Simulation summary

| Crystal | Space group | System | Functional | Remark | Result |
|---|---|---|---|---|---|
| C4H9NO4Se | No. 7 | (001) biaxial strain, ε = +0.8% | PET-OMat-S+D3(BJ) (machine-learned potential) | - | elastic strain energy 0.091 meV/atom; mean in-plane stress σ_∥ (positive = tensile) 0.192 GPa |
| PdAu3Sn6 | P3m1 | -0.8% biaxial strain in the (0001) plane | r2SCAN | - | elastic strain energy 1.127 meV/atom; mean in-plane stress σ_∥ (positive = tensile) -0.917 GPa |
| Co2AuSn | No. 123 | (100) in-plane biaxial strain of +2%, no out-of-plane cell relaxation | PET-OMat-S (machine-learned potential) | - | elastic strain energy 10.92 meV/atom; mean in-plane stress σ_∥ (positive = tensile) 5.573 GPa |
| AlN | No. 225 | -2% uniaxial strain parallel to [110] | MEAM (force field) | - | elastic strain energy 6.016 meV/atom; uniaxial tensile stress (negative in compression) -11.48 GPa |
| Cs2PdF3Br | No. 38 | (001) biaxial strain, ε = -1.5% | PBEsol | - | elastic strain energy 1.436 meV/atom; mean in-plane stress σ_∥ (positive = tensile) -0.581 GPa |
| Pt7Ni | Fm-3m | -2% uniaxial strain along [111] | r2SCAN | doubtful | elastic strain energy 5.115 meV/atom; uniaxial tensile stress (negative in compression) -5.301 GPa |
| Nb2O5 | C2/m | +3% shear strain between [001] and [010] | PBEsol | - | elastic strain energy 0.917 meV/atom; shear stress σ_s 0.557 GPa |
| NbGeC2 | No. 156 | (0001) biaxial strain, ε = -1% | MACE-MPA-0 (machine-learned potential) | - | elastic strain energy 2.497 meV/atom; mean in-plane stress σ_∥ (positive = tensile) -3.104 GPa |
| Cu2GeSSe2 | No. 36 | under +1.12% shear between [100] and [010] | r2SCAN | - | elastic strain energy 0.251 meV/atom; shear stress σ_s 0.353 GPa |
| AlSe | - | freestanding sheet, ε_biax = -2% in plane | PBEsol | - | elastic strain energy 7.897 meV/atom; mean normal membrane stress (tension positive) -2.051 N/m |
| Sr2Sc2O5 | No. 123 | (100) biaxial strain, ε = -1.5% | PBEsol | - | elastic strain energy 2.183 meV/atom; mean in-plane stress σ_∥ (positive = tensile) -1.708 GPa |
| NpCuPO | P4/nmm | +1.6% uniaxial strain along [001] | PET-OMat-S (machine-learned potential) | - | elastic strain energy 1.348 meV/atom; uniaxial tensile stress (negative in compression) 1.975 GPa |